First-principles data

Ti2LaBaO6 (P4/mmm, #123) by GGA-PBE → volume 12.7 Å³ per atom